Calculated properties

[PBEsol] intermetallic LiScAuGa (space group F-43m, cubic): B0 = 100 GPa
[PET-MAD-S 1.6 (machine-learned potential)] VNbCSn (space group P-3m1, trigonal): B0 = 149 GPa
[optB88-vdW] GaB3As3Sb (space group P3m1, trigonal): B0 = 91 GPa
[PBEsol] LaAgPt2Tl2 (space group Cccm): B0 = 110 GPa